Calculated properties

According to HSE06, delafossite PdCoO2 (R-3m) (+0.8% biaxial strain in the (10-10) plane) has a mean density of states in a window of roughly ±0.2 eV centred on E_F of 0.079 states/eV per atom, an E_strained − E_unstrained of 2.207 meV atom⁻¹ and an average in-plane stress (tensile positive) of 4.310 GPa.